- monoclinic PtSn2S6 in #12, ultrathin sheet, 1 monolayer: HSE06@PBE calculated band gap 2.32 eV
- trigonal Ga4Ti8CN3 in #164, Al_Ga center (site 1 of 2), Al doping level: 25%: LDA density of states within about 0.4 eV of the Fermi level 0.430 states/eV per atom